First-principles data

Q: What does r²SCAN on HSE06 geometries give for a niobium dopant on a hafnium site (Nb_{Hf}) in m-HfO2 (charge -1, spin 1, about C1 symmetry, nucleus: Hf with 7 O at 2.05 to 2.26 Å, 3.39 Å from the atom with the most spin) (remark: hardly checked against measurements for such a metal; the isotropic part lacks core polarization)?
A: The A_iso(¹⁷⁷Hf) is 2.95 MHz and the ¹⁷⁷Hf anisotropic hyperfine parameter b (A∥ = a + 2b) is -0.08 MHz.